| formula | space group | theory | remark | result |
|---|---|---|---|---|
| Ti6AgSn | P-6m2 | LDA+SOC | doubtful: it includes the strain energy of another functional's geometry | formation energy per atom -0.1 eV atom⁻¹ |
| NNbO2Sr | I4cm, tetragonal | HISS | - | V/N 13 Å3/atom |